When CaO6PbTi2 (P4/mmm) is calculated with PBE, the mean atomic volume is 12.1 A^3/atom.
We ran EAM (force field) on Co6TaTi (P4/mmm) (-3% uniaxial strain along [100]) and found that its strain energy is 3.547 meV atom⁻¹ and its uniaxial tensile stress (negative in compression) is -2.895 GPa.
We ran PBE+U on EuKNa3Sn6 (P63/mmc) and found that its net magnetic moment μ is 0.63 Bohr magnetons per atom.
When BiMn2O7V (Cm) (-1% biaxial strain in the (001) plane) is calculated with PBE, the conduction-band effective mass is 1.11 m₀.
We ran mBJ on BaAl2HfO6 (P4/mmm) (at 6 GPa) and found that its theoretical electronic band gap is 3.34 eV.
We ran LDA on BiMnS3 (C2/m) and found that its conduction-band effective mass is 0.58 m₀.
When Ga4As (P-43m) is calculated with MACE-MPA-0 (machine-learned potential) (remark: doubtful: it includes the strain energy of another functional's geometry), the formation enthalpy is 0.16 eV/atom.
We ran PBE+D3(BJ) on Al4SeS3 (P-6m2) and found that its formation enthalpy is -0.85 eV/atom.
When Ge5Si5Ta2W3 (Cm) (-3.6% uniaxial strain along [010]) is calculated with PBEsol, the lattice parameter a is 8.170 Å, the unit cell dimension b is 4.477 Å, the lattice constant c is 12.29 Å, the theoretical density is 11.09 g/cm^3, the mean nearest-neighbour distance is 2.612 Å and the smallest first-neighbour distance of tantalum is 2.606 Å.
When HfO4Zr (Pc) is calculated with PBE, the theoretical direct gap Eg,dir is 4.146 eV.
When 24R-CSi (+1% biaxial strain in the (0001) plane) is calculated with MEAM (force field), the strain energy is 3.498 meV atom⁻¹ and the avg. in-plane stress (+ = tension) is 5.347 GPa.
We ran LDA (VWN) on CrSe2 (P-3m1) and found that its net magnetic moment μ is 0.72 Bohr magnetons per atom.